First-principles data

| formula | theory | remark | result |
|---|---|---|---|
| GaN/Ga0.625In0.375N, (10−10) orientation, at the in-plane lattice constant of In0.125Ga0.875N | HSE06 with spin–orbit coupling | this method failed a lab check: barrier for holes | valence band discontinuity ΔEv (positive if higher in GaN) -0.240 eV |
| NaCl(100) [Fm-3m]/Ba2ZrS4(001) [I4/mmm] junction | r2SCAN+rVV10 with HSE06 band edges | - | valence band discontinuity ΔEv (positive if higher in NaCl) -2.79 eV; conduction band discontinuity ΔEc (positive if higher in NaCl) 2.53 eV |